crystal; symmetry; functional; electron effective mass [electron masses]
Ba3 O9 Pb2 Zr1; P-3m1; DFT (r2SCAN); 0.24